zinc-blende InP [F-43m], Si migration by the vacancy mechanism, path: the lowest for long-range travel, on In's site, paired with a vacancy of In, charge -2 by r2SCAN → migration barrier 2.95 eV
beta-gallium(III) oxide [C2/m], O-vacancy-assisted migration of O-site N, path: the lowest for long-range travel along one line, charge +1 by HSE06 (remark: not checked against measurements) → migration barrier 2.38 eV
RuAl (ruthenium aluminide) [Pm-3m], Ni diffusion via vacancies, substituting for Ru, as a complex with a vacant Ru site by RPBE on r²SCAN geometries (remark: not checked against measurements; activation energies built on it missed their lab check) → barrier to long-range 3D migration 2.18 eV, E_saddle,max (solute hops) − E_min (solute–vacancy pair) 1.90 eV
Nb (niobium) [Im-3m], Co interstitial migration by RPBE on r²SCAN geometries (remark: not checked against measurements; activation energies built on it missed their lab check) → barrier to long-range 3D migration 0.05 eV